Simulation summary

AsGaSi2 (R3m, No. 160) | Boltzmann transport at a constant relaxation time (r2SCAN's bands fitted to HSE06's, with spin-orbit coupling) | n-type PF_max (300 K, τ = 10 fs) 16.3 μW/(cm K²) | (S²σ)_max for electron doping along the highest-PF axis (CRTA, τ = 10 fs, T = 300 K) 24.4 μW/(cm K²) | power factor S²σ at optimal hole doping at room temperature for a relaxation time of 10 fs 2.0 μW/(cm K²) | best-axis power factor S²σ at optimal hole doping at room temperature for a relaxation time of 10 fs 2.5 μW/(cm K²) | n-type conductivity mass at room temperature and a doping level of 10²⁰ cm⁻³ 0.36 mₑ | n-type Seebeck coefficient S (CRTA, n = 10²⁰ cm⁻³, T = 300 K) -142 μV/K
Al2As2Si7 (R3m, No. 160) | Boltzmann transport at a constant relaxation time (r2SCAN's bands fitted to HSE06's, with spin-orbit coupling) | n-type PF_max (300 K, τ = 10 fs) 11.3 μW/(cm K²) | (S²σ)_max for electron doping along the highest-PF axis (CRTA, τ = 10 fs, T = 300 K) 17.2 μW/(cm K²) | power factor S²σ at optimal hole doping at room temperature for a relaxation time of 10 fs 4.5 μW/(cm K²) | best-axis power factor S²σ at optimal hole doping at room temperature for a relaxation time of 10 fs 7.7 μW/(cm K²) | S (undoped, T = 300 K) -182 μV/K | n-type conductivity mass at room temperature and a doping level of 10²⁰ cm⁻³ 0.37 mₑ